Simulation summary

- Sn₃Pr₅ (space group P6₃/mcm): r2SCAN density 6.67 g/cm³, energy above competing phases -23 meV/atom, states at Fermi level 0.72 per eV per atom
- Ti₂MnZnO₆ (space group R3): r2SCAN+U shear modulus 65 GPa, Young's modulus 175 GPa
- Tl2LaBr5 (space group Pnma), (101) surface: r2SCAN ionization potential 6.45 eV
- Ag₃PSe₄ (space group Pmn2₁): G₀W₀@r2SCAN, before the exciton calculated band gap by G0W0, before the exciton 1.45 eV